DFT results

With ωB97X-D3(BJ), we obtain for gaseous CHF=CH⁺ (singlet, rearranged, cation of: 2-fluorovinyl radical) a net atomic charge of fluorine in the Hirshfeld scheme of 0.19 e.